formula & symmetry & case & theory & remark & result \\
\hline
zincblende InP & F-43m & C substitutional on P complexed with a S substitutional on P (C(P)–S(P)), charge 0, Cs symmetry, local vibrational mode: the 3rd highest of 3, mainly a stretch of In-C & RPBE at r2SCAN's lattice & - & harmonic mode frequency ω (64-site supercell, Brillouin zone sampled at one point) 506 cm^-1 \\
reaction Al(CH3CH(CH2)CH3)2(EtCp)* → Al(CH3CH(CH2)CH3)2* + (EtCp)* on Al/Co-terminated CoAl(110) & - & - & r2SCAN+rVV10//rev-vdW-DF2 & this method puts whole depositions too far uphill; the program warned about an electronic state; the slab's lower magnetic state isn't used & ΔE_rxn (species adsorbed separately) -0.08 eV \\
Zn_Sn in free-standing monolayer 1T-SnSe2 & - & - & HSE & depends on the cell's size; the same atoms are lower as another defect; such values missed their lab check & transition level ε(+1/0) measured from the VBM 0.81 eV; transition level ε(+1/0) measured down from the CBM 0.72 eV; ε(+1/0) vs. vacuum -5.77 eV \\
O on N's site in a stack of monoclinic HfO2(010) between TiN(001) electrodes & - & outermost electrode layer at interface 1, site coordinated by 5 Ti, 9.4×10¹³ cm⁻² & LAK & one site in one model; only its sign was checked against measurements & electron barrier shift (positive for an increase in effective work function) -0.06 eV \\
gas-phase dissociative ionization e⁻ + PMe2(NCO) → PMe(NCO)⁺ + CH3 + 2 e⁻ & - & - & r2SCAN-D4//ωB97X-D3(BJ) & not checked against measurements & thermochemical threshold at 0 K 10.71 eV \\
SiO2 on (110)-oriented Si0.75Ge0.25 strained to match the silicon lattice & - & Ge atom (bonded to 4 Si at 2.38 to 2.40 Å; 8.5 Å into the Si0.75Ge0.25 from the interface) in a stack & r2SCAN ΔSCF on HSE06 geometries & atoms' shifts narrowly missed their lab check; one small model of the interface & core-level shift (CLS) of Ge 2p from its mean binding energy at interior sites of the Si0.75Ge0.25 0.00 eV \\
the gas-phase dissociative electron attachment e⁻ + InMe(SiMe3) → In(SiMe3) + CH3⁻ & - & - & r2SCAN-D4//ωB97X-D3(BJ) & not checked against measurements & thermochemical threshold at 0 K 1.56 eV \\
(001)-cut slab of alpha-PbO2-type SnO2 (Pbcn) with 6 cationic layers and vacuum on both sides & - & pristine surface, indexed using lattice parameters 4.7, 5.7 and 5.2 Å & one-shot HSE06 on r2SCAN+rVV10 orbitals and geometries & not checked against measurements; the k-mesh can miss a band edge & average ionization potential of the two surfaces 8.43 eV \\
N vacancy near the heterointerface of Al0.25Ga0.75N grown pseudomorphically on GaN(0001) & - & 4.1 Å into the Al0.25Ga0.75N from interface 2, the N face, (000-1), of GaN against Al0.25Ga0.75N, at a site bonded to 1 Al + 3 Ga & HSE & one site in one model; this method missed its lab check & vertical trap level above E_V of GaN, charge state +1 → 0 3.71 eV; energy gained by relaxing the defect in charge state 0 from the geometry of charge state +1 0.62 eV; vertical trap level above E_V of GaN, charge state 0 → +1 2.24 eV; energy gained by relaxing the defect in charge state +1 from the geometry of charge state 0 0.84 eV; total mass-weighted displacement, +1/0 2.9 amu^½ Å \\
formation of [HfF3(OH)3]²⁻ from [HfF2(OH)4]²⁻ and HF in aqueous solution with release of H2O & - & - & r2SCAN-D4/SMD//B3LYP-D4 with 12 explicit outer waters & not checked against measurements, and ωB97M-V/SMD's mean absolute error on binding constants is 1.8 log units & logarithmic equilibrium constant log K at 25 °C 7.6 \\
orthorhombic Pca2₁ HfO2 & - & film constrained in plane to the (011) net of the polar phase, biaxially strained by -1%, in its own energetically favored orientation & HSE06 on r2SCAN+rVV10 geometries & not checked against measurements & calculated energy gap 6.16 eV \\
Mg_i in amorphous MgAl2O4 & - & net charge 0, mean of per-cell minimum-energy sites & r²SCAN & this method missed its lab check; a learned potential made the glass; charge or spin leaves the guest in some cells & separation of the magnesium atom from its closest neighbor 1.96 Å \\
a-In–Ga–Zn–O with cation ratio In:Ga:Zn = 1:4:1 & - & Ga atom (neighbours O at 1.85, 1.91, 1.92 and 2.03 Å; H at 1.87 Å; nearest metal Ga at 2.86 Å; 1.87 Å from the defect) at an O vacancy holding two H (charge +1; as H2; the missing O was bonded to 1 In and 2 Ga; nearest metals Ga at 2.1 Å, In at 2.5 Å, Ga at 2.6 Å, Ga at 2.9 Å and Ga at 3.4 Å) & LAK on r2SCAN geometries & a learned potential made the glass; this form is never the stable one in HSE06 & s-channel spin population in the atom's projector augmented-wave sphere 0.030 electrons; atomic p spin population (PAW sphere) 0.055 electrons; d contribution to the atomic spin moment inside the PAW sphere 0.017 electrons \\
cubic BN & - & C substitutional on N (C(N)), S = 1/2 center, net charge 0, symmetry ~C3v & PBEsol on HSE06 geometries & - & total spin-up minus spin-down population of the B atoms 0.21 electrons; total spin-up minus spin-down population of the C atoms 0.28 electrons; total spin-up minus spin-down population of the N atoms 0.52 electrons \\
orthorhombic PtSi & Pnma & (110) face, outer planes as cut: Pt2/Si/Si/Pt at depths of 0.0/0.6/1.0/1.5 Å, axes: 5.7 × 3.6 × 6.0 Å & optB88-vdW//rev-vdW-DF2 & not checked against measurements & specific surface energy (at mid-range chemical potentials) 1.57 J/m^2 \\
monoclinic As2Se3 & - & Sn substitutional on As (Sn(As)), 4e site, 3-fold Se coordination, ⟨d⟩ = 2.42 Å & DD-RSH-CAM & a charge may not be stable; this method missed its lab check & transition level ε(+1/0) measured from the VBM 0.81 eV; transition level ε(+1/0) measured down from the CBM 1.37 eV; transition level ε(0/-1) measured from the VBM 0.92 eV; transition level ε(0/-1) measured down from the CBM 1.27 eV \\
F/AlN(0001) at θ = 0.75 F per surface Al & - & surface Al atom (bonded to F and 3 N; 1.7 Å below the adsorbate-free surface's top heavy atom; one of 3 alike) beside reacted AlCl3 (split into AlCl2 (on Al and F) and Cl (on Al)), 1.00 nm⁻² coverage & r2SCAN ΔSCF on r2SCAN+rVV10 geometries & its lab check passed, but had no case like this; the slab has an unscreened polarization field; the slab's own field lowers the top's lines by roughly 0.55 eV against the substrate's; other products may be lower & XPS chemical shift of Al 2p3/2 from the substrate component -0.36 eV; initial-state term of ΔE_B(Al 2p3/2) relative to the substrate line -0.78 eV \\
dissociative ionization of gaseous C2H5Cl by electron impact to give rearranged CH2ClCH2⁺, neutral H and 2 outgoing electrons & - & parent molecule: chloroethane & B2GP-PLYP-D3(BJ)//ωB97X-D3(BJ) & this method's mean absolute error is over its lab check's limit & thermochemical threshold at 0 K 11.84 eV \\
amorphous InGaZnO4 (cooled at 3 K/ps) & - & O atom (bonded to 2 In and 2 Zn; 3.14 Å from the defect) at an O vacancy (charge 0; the missing O was bonded to 2 In and 1 Zn; nearest metals In at 1.8 Å, In at 1.9 Å, Zn at 2.0 Å, Ga at 3.0 Å and Zn at 3.4 Å) & HSE06 on r2SCAN geometries & such values missed their lab check; a learned potential made the glass & electric quadrupole coupling constant C_Q of the O-17 nucleus 2.20 MHz \\
PCl3 on the bare tungsten (110) surface & - & non-dissociative adsorption, θ = 0.88 nm⁻² & r2SCAN+rVV10 & at best metastable, as a reacted form is lower in r2SCAN+rVV10 & shortest bond from adsorbate P to surface W 2.27 Å; shortest bond from adsorbate Cl to surface W 2.57 Å; largest Δd(P-Cl) on adsorption 0.190 Å \\
Mg and Ge co-doped wurtzite GaN (4.17% and 4.17% of cation sites, respectively) & - & stress-free, Ga44Mg2Ge2N48 SQS supercell, one configuration & GGA-PBEsol & the same calculation in HSE06 missed its lab check & calculated energy gap (counting any defect levels) 1.80 eV \\
low-density a-SiO2 & - & reaction Si-O + H2O → Si-OH + H-O of one molecule with one Si-O bond, for one representative 1.63 Å Si–O bond, attacked Si coordinated by 4 O, leaving O by 2 Si, Si–O–Si angle 136° & transition-state theory on r2SCAN+rVV10 & not checked against measurements; the glass is a bond-switching model; may be several orders of magnitude too high; no tunnelling or back reaction & decadic logarithm of the rate coefficient in s⁻¹ for a molecule in the site neighbouring the bond at 25 °C -10.2; log10 of the reaction rate per bond in s⁻¹ at 25 °C, in equilibrium with the gas at 1 bar -17.2 \\
alpha-GaN & - & B substitutional on Ga complexed with interstitial N (B(Ga)–N(i)), charge +1, spin 1, about Cs symmetry, nucleus: N with 1 N at 1.27 Å, 1 B at 1.61 Å and 1 Ga at 2.12 Å, part of the defect and with the most spin & r2SCAN on HSE06 geometries & - & e²Qq/h (¹⁴N) 0.91 MHz; spin density integrated over the atom's Voronoi cell 0.805 electrons \\
initially bare bixbyite Y2O3(111), after adsorbing 4.6 HF per nm² & - & 1.94 nm² cell & r2SCAN+rVV10 & a rebuilt layer, which a real surface needn't reach; from a provisional projection & avg. ICOHP (O–Y back bonds, intact), before modification, surface O binding 1 added H -4.42 eV; ICOHP_avg,after of retained O–Y back bonds for surface O coordinated by 1 added H -2.40 eV \\